Computed values

Pd7InBi2Sb2 in C2/m by r2SCAN -> mean Pd Bader volume 18.6 Å3, mean In Bader volume 15.0 Å3, mean Bi Bader volume 26.3 Å3, mean Sb Bader volume 24.6 Å3
cubic WGdBaKO6 in F-43m, no. 216 by r2SCAN -> mean K Bader volume 17.6 Å3, mean Ba Bader volume 23.1 Å3, mean Gd Bader volume 14.0 Å3, mean W Bader volume 8.5 Å3, mean O Bader volume 14.2 Å3
monoclinic La4N2Te3 in C2/c, no. 15 by r2SCAN+rVV10 -> mean La Bader volume 22.7 Å3, mean N Bader volume 17.5 Å3, mean Te Bader volume 44.2 Å3
Li3SnSiO4(BO3) in P21/m by r2SCAN -> mean Li Bader volume 3.5 Å3, mean Sn Bader volume 9.9 Å3, mean Si Bader volume 2.8 Å3, mean B Bader volume 1.7 Å3, mean O Bader volume 16.3 Å3
Ba2Sr5Ca2 in C2/m by r2SCAN -> mean Ba Bader volume 51.7 Å3, mean Sr Bader volume 56.2 Å3, mean Ca Bader volume 62.4 Å3
EuHg5 in Cmmm by r2SCAN -> mean Eu Bader volume 20.4 Å3, mean Hg Bader volume 27.0 Å3
orthorhombic Ga2Ta4C in Pbam, no. 55 by r2SCAN -> mean Ta Bader volume 15.8 Å3, mean Ga Bader volume 17.8 Å3, mean C Bader volume 11.1 Å3
hexagonal Ni4CaSrSi2 in P-6m2, no. 187 by r2SCAN -> mean Sr Bader volume 19.9 Å3, mean Ca Bader volume 14.3 Å3, mean Ni Bader volume 16.9 Å3, mean Si Bader volume 19.1 Å3
AgGa4Bi in C2/m by r2SCAN -> mean Ag Bader volume 19.9 Å3, mean Ga Bader volume 19.1 Å3, mean Bi Bader volume 30.6 Å3
Rb2KBi in P63/mmc by r2SCAN+rVV10 -> mean Rb Bader volume 36.6 Å3, mean K Bader volume 28.7 Å3, mean Bi Bader volume 85.7 Å3
tetragonal CuAgRb2Br4Cl2 in I4/mmm, no. 139 by r2SCAN+U+rVV10 -> mean Rb Bader volume 28.0 Å3, mean Ag Bader volume 16.5 Å3, mean Cu Bader volume 11.4 Å3, mean Br Bader volume 32.9 Å3, mean Cl Bader volume 29.3 Å3
monoclinic NbGaCaO5 in C2/c, no. 15 by r2SCAN -> mean Ca Bader volume 12.7 Å3, mean Ga Bader volume 8.7 Å3, mean Nb Bader volume 8.8 Å3, mean O Bader volume 14.7 Å3
CoP4O11 in P21/c by r2SCAN+U -> mean Co Bader volume 9.1 Å3, mean P Bader volume 2.9 Å3, mean O Bader volume 16.4 Å3
orthorhombic RuMn3Sr6O14 in Amm2, no. 38 by r2SCAN+U -> mean Sr Bader volume 15.8 Å3, mean Mn Bader volume 6.8 Å3, mean Ru Bader volume 9.4 Å3, mean O Bader volume 12.6 Å3
monoclinic Sc5GeTe5 in C2/m, no. 12 by r2SCAN+rVV10 -> mean Sc Bader volume 11.9 Å3, mean Ge Bader volume 33.3 Å3, mean Te Bader volume 39.1 Å3
BaRhGa2 in Cmcm by r2SCAN -> mean Ba Bader volume 27.9 Å3, mean Rh Bader volume 22.8 Å3, mean Ga Bader volume 20.9 Å3
spinel Cr4FeCuS8 by r2SCAN -> mean Cu Bader volume 13.8 Å3, mean Fe Bader volume 12.4 Å3, mean Cr Bader volume 9.5 Å3, mean S Bader volume 22.3 Å3
triclinic Cr2ZnO4 in P1, no. 1 by r2SCAN+U -> mean Zn Bader volume 10.2 Å3, mean Cr Bader volume 7.8 Å3, mean O Bader volume 11.7 Å3
tetragonal In5FeCa in P4/mmm, no. 123 by r2SCAN -> mean Ca Bader volume 14.2 Å3, mean Fe Bader volume 16.1 Å3, mean In Bader volume 26.9 Å3
orthorhombic Pu2ThN4 in Cmcm, no. 63 by r2SCAN -> mean Th Bader volume 18.5 Å3, mean Pu Bader volume 16.7 Å3, mean N Bader volume 13.7 Å3
orthorhombic Ho2Te3 in Fddd, no. 70 by r2SCAN+rVV10 -> mean Ho Bader volume 17.1 Å3, mean Te Bader volume 44.8 Å3
monoclinic Li2SO4·H2O in P2_1, no. 4 by r2SCAN -> mean Li Bader volume 3.1 Å3, mean H Bader volume 2.0 Å3, mean S Bader volume 3.5 Å3, mean O Bader volume 17.7 Å3
hexagonal Be3N2 in P6_3/mmc, no. 194 by r2SCAN -> mean Be Bader volume 1.4 Å3, mean N Bader volume 14.8 Å3
orthorhombic Ga2La6Ge in Immm, no. 71 by r2SCAN -> mean La Bader volume 30.3 Å3, mean Ga Bader volume 29.4 Å3, mean Ge Bader volume 39.6 Å3
Na2S in Pnma by r2SCAN -> mean Na Bader volume 10.0 Å3, mean S Bader volume 43.4 Å3
monoclinic PdBa4O in C2/c, no. 15 by r2SCAN -> mean Ba Bader volume 46.2 Å3, mean Pd Bader volume 49.5 Å3, mean O Bader volume 22.0 Å3
Zr6CBr12 in R-3 by r2SCAN+rVV10 -> mean Zr Bader volume 14.4 Å3, mean C Bader volume 15.1 Å3, mean Br Bader volume 33.0 Å3
rhombohedral MnSiB2O6 in R-3, no. 148 by r2SCAN+U -> mean Mn Bader volume 9.9 Å3, mean Si Bader volume 2.5 Å3, mean B Bader volume 1.4 Å3, mean O Bader volume 11.9 Å3
tetragonal Rh2MgCaGe2 in P4mm, no. 99 by r2SCAN -> mean Ca Bader volume 14.1 Å3, mean Mg Bader volume 8.1 Å3, mean Rh Bader volume 19.2 Å3, mean Ge Bader volume 26.1 Å3
monoclinic CuK2P4O12 in Cc, no. 9 by r2SCAN+U -> mean K Bader volume 19.7 Å3, mean Cu Bader volume 9.7 Å3, mean P Bader volume 2.9 Å3, mean O Bader volume 16.1 Å3
beta-Y2Si2O7 by r2SCAN -> mean Y Bader volume 13.0 Å3, mean Si Bader volume 2.8 Å3, mean O Bader volume 16.0 Å3
tetragonal scheelite VBiO4 in I4_1/a, no. 88 by r2SCAN -> mean Bi Bader volume 16.2 Å3, mean V Bader volume 7.1 Å3, mean O Bader volume 13.2 Å3